Simulation summary

At the HSE06 (relaxed in HSE06) + transition-state theory with r²SCAN prefactors level, interstitial H in amorphous InGaZnO4 (168-atom sample no. 6) (remark: a learned potential made the glass; the activation energy is too high, to judge by measurements) shows an activation energy for defect diffusion (charge +1, 100–400 °C) of 1.35 eV and a log₁₀(D₀ / cm² s⁻¹) for charge state +1, 100–400 °C of -1.6.